DFT results

formula, space group, functional, result, observed
Re2O7, C2/m, r2SCAN+rVV10, enthalpy of formation -1.60 eV/atom, Re2O7 (P212121): formation enthalpy -1245 kJ/mol (298 K)
NaAlSe2, I4/mcm, GGA-PBE, ρ 3.65 g/cm^3; ΔE vs. competing phases 19 meV atom⁻¹; cohesive energy (E_coh) 3.46 eV/atom, -
LiCrH2, C2/m, r²SCAN, volume per atom 8.6 Å³ per atom, -
SrHf(BO3)2, P-31c, r²SCAN, calculated band-gap energy 5.74 eV, -
MnFe2Au, P4mm, r²SCAN, enthalpy of formation -0.01 eV/atom, -
Cu3Zn2In3S8, P-4, r²SCAN, enthalpy of formation -0.73 eV/atom, -
Cu3ScS3, P-31m, DD-r2SCANH with spin-orbit coupling, DD-r2SCANH minimum direct gap minus fundamental gap 0.11 eV, -
Rb2BeCo2Se4, P42/nnm, r²SCAN, total magnetic moment per atom 0.00 μB per atom, -